Crystal & Space group & Case & Functional & Remark & Result \\
\hline
monoclinic HfO2 & P21/c & Ti on Hf's site next to interstitial O, charge +1, spin 1/2, about C1 symmetry, nucleus: O with 1 O at 1.36 Å and 3 Hf at 2.17 to 2.75 Å, part of the defect and with the most spin & r2SCAN on HSE06 geometries & - & Voronoi atomic spin population ρ 0.496 electrons \\
alpha-Al2O3 & - & defect pair of a carbon substitutional on oxygen and a carbon substitutional on aluminum, charge 0, spin 1/2, about C1 symmetry, nucleus: C with 1 C at 1.34 Å and 2 O at 1.36 to 1.37 Å, part of the defect, 1.34 Å from the atom with the most spin & r2SCAN on HSE06 geometries & - & Voronoi atomic spin population ρ -0.001 electrons \\
InP & - & iron substitutional on indium, charge -1, spin 2, about D2d symmetry, nucleus: P with 1 Fe at 2.43 Å and 3 In at 2.54 to 2.55 Å, 2.43 Å from the atom with the most spin, mean of 4 alike & PBEsol on HSE06 geometries & a mean over unlike nuclei or directions; another electronic state than HSE06's & Voronoi atomic spin population ρ 0.070 electrons \\
hexagonal La2O3 & P-3m1 & defect pair of an oxygen interstitial and a silicon substitutional on lanthanum, charge +2, spin 1/2, about Cs symmetry, nucleus: La with 7 O at 2.31 to 2.73 Å, 3.3 Å from the atom with the most spin, mean of 2 alike & DFT-HSE06 & - & Voronoi atomic spin population ρ 0.001 electrons; local p-channel spin population (PAW-sphere projection) 0.001 electrons; atomic d spin population ρd (PAW sphere) -0.001 electrons; f-orbital spin population in the atom's PAW sphere 0.001 electrons \\
Ge & - & defect pair of a substitutional silicon atom and a substitutional nitrogen atom, at the measured lattice, charge 0, spin 1/2, about Cs symmetry, nucleus: Ge with 4 Ge at 2.45 Å, 4.0 Å from the atom with the most spin, mean of 2 alike & DFT-HSE06 & - & Voronoi atomic spin population ρ 0.036 electrons; PAW-sphere s spin population of the atom 0.004 electrons; local p-channel spin population (PAW-sphere projection) 0.017 electrons; atomic d spin population ρd (PAW sphere) 0.001 electrons \\
tetragonal rutile SnO2 & - & defect pair of a zinc substitutional on tin and a nitrogen substitutional on oxygen, charge 0, spin 1/2, about C1 symmetry, nucleus: O with 1 N at 1.34 Å, 1 Zn at 2.15 Å and 1 Sn at 2.27 Å, part of the defect, 1.34 Å from the atom with the most spin & r2SCAN on HSE06 geometries & - & Voronoi atomic spin population ρ 0.240 electrons \\
α-quartz SiO2 & P3221 & C on Si's site next to interstitial Na, charge 0, spin 1/2, about C1 symmetry, nucleus: Si with 4 O at 1.60 to 1.65 Å, 2.65 Å from the atom with the most spin & PBEsol on HSE06 geometries & - & Voronoi atomic spin population ρ 0.005 electrons \\
4H-SiC & P6_3mc & defect pair of a carbon interstitial and a vanadium substitutional on silicon, 4H polytype, charge +2, spin 1/2, on the quasi-cubic site of Si, about Cs symmetry, nucleus: V with 5 C at 1.78 to 2.13 Å and 3 Si at 2.47 to 2.56 Å, part of the defect and with the most spin & PBEsol on HSE06 geometries & - & Voronoi atomic spin population ρ 0.290 electrons \\
diamond cubic Si & Fd-3m & interstitial Cu, charge 0, spin 1/2, about Td symmetry, nucleus: Cu with 10 Si at 2.42 to 2.76 Å, part of the defect and with the most spin & r2SCAN on HSE06 geometries & probably depends on the cell's size & Voronoi atomic spin population ρ 0.106 electrons \\
HfZrO4 & Pc & defect pair of an yttrium substitutional on zirconium and an aluminum substitutional on zirconium, polar orthorhombic phase, Hf and Zr in alternate (001) planes, charge -1, spin 1/2, about C1 symmetry, nucleus: Hf with 7 O at 2.03 to 2.30 Å, 2.3 Å from the atom with the most spin & r2SCAN on HSE06 geometries & this charge is never the stable one & Voronoi atomic spin population ρ -0.007 electrons \\
zircon-type HfSiO4 & - & defect pair of a vacancy on the silicon sublattice and a titanium substitutional on hafnium, charge -1, spin 1/2, about C2v symmetry, nucleus: Hf with 8 O at 2.12 to 2.18 Å, 2.14 Å from the atom with the most spin & PBEsol on HSE06 geometries & - & Voronoi atomic spin population ρ -0.014 electrons \\
zinc-blende SiGe & - & defect pair of a vacancy on the silicon sublattice and a tin substitutional on germanium, an ordered alloy, charge 0, spin 1, about C3v symmetry, nucleus: Sn with 3 Si at 2.69 to 2.70 Å, part of the defect, 3.12 Å from the atom with the most spin & DD-PBE0 on HSE06 geometries & the ground state is unsure; probably depends on the cell's size & Voronoi atomic spin population ρ 0.007 electrons \\